Calculated properties

Calculations on triclinic NbTi₈AlCa₁₀Si₁₀O₅₀ (P-1) with r2SCAN shifted to the HSE06 gap yield a static refractive index n(0) of 1.92, an ε∞ of 3.69, a refractive index n (λ = 589 nm) of 1.96, a birefringence in the long-wavelength limit of 0.144, a birefringence at 589 nm of 0.166 and a V-number of 29.

Calculations on orthorhombic CuCeBaTe₃ (Cmcm) with r2SCAN+rVV10 yield a Vzz at the Ba nucleus of -3.38 ×10²¹ V/m², an electric field gradient asymmetry η at the barium nucleus of 0.60, a magnitude of e²qQ/h at the Ba site of 19.3 MHz, a highest ν_NQR(Ba) of 10.2 MHz, a Vzz at the Cu nucleus of -1.01 ×10²¹ V/m² and an electric field gradient asymmetry η at the copper nucleus of 0.17.

Calculations on tetragonal ordered W₀.₁Mo₀.₉ (P4/mmm) with DFT-r2SCAN yield an average interband contribution to Im(ε) in the 800–2500 nm range of 20.

Calculations on monoclinic Ba₆O₃NF₂ (C2/m) with DFT-r2SCAN yield an optical reflectivity R at 450 nm of 10 %, an optical reflectivity R at 550 nm of 8 %, an optical reflectivity R at 633 nm of 7 % and an optical reflectivity R at 650 nm of 6 %.

Calculations on tetragonal IrCoFe (I4mm) with DFT-r2SCAN yield an imaginary part of the interband dielectric function at 3 eV of 21 and an imaginary part of the interband dielectric function at 5 eV of 7.7.

Calculations on cubic GaTl₅F₈ (F-43m) with DFT-r2SCAN yield a CBM effective mass of 1.70 m0.

Calculations on hexagonal In₂Pd₄YLa (P-6m2) with DFT-r2SCAN yield a spectral position of the reflectivity minimum of 540 nm and a R at the reflectance dip of 31 %.

Calculations on triclinic C₁₀H₂₀CaN₂O₈S₂ (P-1) with r2SCAN+rVV10 shifted to the HSE06 gap yield a refractive index at 43° from [001] at a wavelength of 589 nm of 1.57, a refractive index at 589 nm in a direction 37° from the a axis of 1.63 and a refractive index n at 46° from [010] (λ = 589 nm) of 1.66.

Calculations on tetragonal EuLiPS₄ (I4₁/acd) with r2SCAN shifted to the HSE06 gap yield a real part of the refractive index at 589 nm with the electric field perpendicular to c of 2.17 and a refractive index at 589 nm for light polarized along c of 2.20.

Calculations on tetragonal NbCuNa₂S₄ (P-42m) with r2SCAN+rVV10 yield a Vzz at the Na nucleus of -1.08 ×10²¹ V/m², an electric field gradient asymmetry η at the sodium nucleus of 0.27, a magnitude of e²qQ/h at the Na site of 2.71 MHz, a highest ν_NQR(Na) of 1.37 MHz, a Vzz at the Cu nucleus of -1.30 ×10²¹ V/m² and an electric field gradient asymmetry η at the copper nucleus of 0.00.

With r2SCAN+U shifted to the HSE06 gap, we obtain for orthorhombic TiSrRbF₆ (Imma) a refractive index along the a axis at 589 nm of 1.45, a b-axis refractive index at 589 nm of 1.48 and a refractive index at 589 nm for light polarized along c of 1.48.

With DFT-r2SCAN, we obtain for Hg3BeS4 (I-42m) an effective mass of electrons in the (001) plane of 0.11 m0 and an effective electron mass in the c direction of 0.14 m0.

Calculations on RbSbS6 (P21/c) with r2SCAN+rVV10 yield a calculated Eg^dir of 1.73 eV and a calculated band gap with SOC of 1.66 eV.

Calculations on Co2B2O5 (P-1) with r2SCAN+U yield a largest spin magnetic moment in an atom-centered sphere of 2.62 μB.

With r2SCAN+rVV10, we obtain for rhombohedral ordered Cd₀.₈Zn₀.₂Te (R3m) a bulk modulus K of 44 GPa.

With r2SCAN+rVV10, we obtain for orthorhombic ZnCa₁₁Sb₉ (Iba2) a mean Ca Bader volume of 15.3 Å³, a mean Zn Bader volume of 19.3 Å³ and a mean Sb Bader volume of 46.5 Å³.

With r2SCAN+rVV10, we obtain for monoclinic Pm₂LaCs₃Te₆ (C2/m) an electron DOS effective mass of 1.3 m0, a conduction-band effective DOS at room temperature of 3.5e+19 cm⁻³, an energy offset of the second conduction band from the first of 0.25 eV, a hole mass of 0.65 m0, an effective hole mass for density of states calculations of 1.2 m0 and a valence-band effective DOS at room temperature of 3.4e+19 cm⁻³.

With r2SCAN+SOC, we obtain for orthorhombic ZnCdPbO₄ (Imma) a r2SCAN-calculated gap including spin-orbit effects of 0.24 eV.

With r2SCAN+U, we obtain for monoclinic CuCo₃P₄O₁₆ (Pm) a per-atom electron population of the occupied O(2p) states of 5.0 and a barycentre of the filled part of the O 2p band referenced to the valence band edge Ev of -3.13 eV.

With DFT-r2SCAN, we obtain for Li2CdUSe4 (P2/m) a barycentre of the filled part of the Se 4p band referenced to the valence band edge Ev of -2.74 eV.

Calculations on Sr4Bi2N (I4/mmm) with r2SCAN+rVV10 yield a mean Bader effective charge QB of Sr of 1.37 e, a mean Bader effective charge QB of Bi of -1.83 e and a mean Bader effective charge QB of N of -1.84 e.

With DFT-r2SCAN, we obtain for rhombohedral NaRb₄F₆ (R-3c) a g(EF) of 1.03 per eV per atom.

With DFT-r2SCAN, we obtain for triclinic Bi₄Sr₃BaO₁₂ (P1) an electron mass in a direction 28° away from the perpendicular to the b–c plane of 0.29 m0, an effective electron mass along a direction 7° from [010] of 0.48 m0 and a me* at 8° from [101] of 0.54 m0.

Calculations on monoclinic Cl₃AsF₆ (P2₁/c) with DFT-HSE06 yield a calculated band gap Eg of 3.91 eV.